First-principles data

Formula & System & Theory & Remark & per-bond log10 TST rate (rate in s⁻¹) in water alone at T = 80 °C & per-bond log10 TST rate (rate in s⁻¹) in water alone at T = 160 °C \\
\hline
the aqueous cleavage of the Si-O bond of SiF3-OGa(OH)2(H2O) (a cluster model of a silicate of Ga) by water & 3 further explicit waters, in pure water, associative path & ωB97M-V/C-PCM//B3LYP-D4 & this method missed its lab check; the change with temperature is unreliable; the metal has fewer neighbors than in many solids, so may react far more easily than its film; the metal may hold too few waters; forms with a further bridge, which can be much lower, were left out & 7.0 & 7.4 \\